DFT results

Task: estimate the LDA result for HfIr$_{8}$ in #139.
Answer: D(E) averaged from about 0.2 eV below to about 0.2 eV above E$_{F}$ 1.132 states/eV per atom

Task: estimate the r2SCAN+D3(BJ)-ATM result for the (110) surface of Ta4Rh in I4/m (10.1 Å film).
Answer: D(E) averaged from about 0.2 eV below to about 0.2 eV above E$_{F}$ 1.163 states/eV per atom

Q: What does r2SCAN give for a (100)-oriented slab of SbSiTi (about 9 Å thick, orientation given in the ordered crystal's axes, with vanadium in place of the outermost titanium)?
A: The D(E) averaged from about 0.2 eV below to about 0.2 eV above E$_{F}$ is 0.572 states/eV per atom, the spin polarization near the Fermi level is -7.67 % and the largest local spin magnetic moment μ$_{spin}$ is 1.619 μB.

Task: estimate the LDA result for C$_{4}$Mo$_{2}$TiZr in #12.
Answer: D(E) averaged from about 0.2 eV below to about 0.2 eV above E$_{F}$ 0.334 states/eV per atom

Task: estimate the HSE06 result for the (110) surface of Mg3VRh4 in P4/mmm (4.3 Å film).
Answer: D(E) averaged from about 0.2 eV below to about 0.2 eV above E$_{F}$ 0.322 states/eV per atom, spin polarization near the Fermi level 51.75 % and largest local spin magnetic moment μ$_{spin}$ 1.522 μB

Task: estimate the r2SCAN result for AlV$_{8}$ in #139.
Answer: D(E) averaged from about 0.2 eV below to about 0.2 eV above E$_{F}$ 1.285 states/eV per atom

Task: estimate the HSE06 result for the (100) face of Fe$_{2}$NiPd in #139 (film 9.0 angstroms in thickness) (remark: doubtful: the cells may be in different spin or electronic states, so their differences needn't come from the stated change).
Answer: D(E) averaged from about 0.2 eV below to about 0.2 eV above E$_{F}$ 0.364 states/eV per atom and spin polarization near the Fermi level -35.37 %

Q: What does r2SCAN+SOC give for AuPd$_{4}$ in #71?
A: The D(E) averaged from about 0.2 eV below to about 0.2 eV above E$_{F}$ is 1.664 states/eV per atom.

Task: estimate the PBEsol result for Ga$_{3}$Ni$_{2}$RhZr$_{3}$ in #189.
Answer: D(E) averaged from about 0.2 eV below to about 0.2 eV above E$_{F}$ 0.581 states/eV per atom, G$_{H}$ 66.97 GPa, Young's modulus E in the Hill approximation 176.3 GPa, elastic stiffness c11 257.4 GPa, elastic stiffness c12 102.4 GPa and elastic stiffness c13 135.7 GPa

Q: What does TM give for the (010) surface of Hf2ZrIrAu2Al3 in Amm2 (17.5 Å film)?
A: The D(E) averaged from about 0.2 eV below to about 0.2 eV above E$_{F}$ is 0.557 states/eV per atom.

Task: estimate the r2SCAN result for the (100) face of PdZn$_{3}$ in #139 (film 3.7 angstroms in thickness) (remark: doubtful).
Answer: D(E) averaged from about 0.2 eV below to about 0.2 eV above E$_{F}$ 0.368 states/eV per atom

Task: estimate the r2SCAN result for BaGe$_{2}$Pd in #166.
Answer: D(E) averaged from about 0.2 eV below to about 0.2 eV above E$_{F}$ 0.340 states/eV per atom and average Fermi velocity 5.792 10⁵ m/s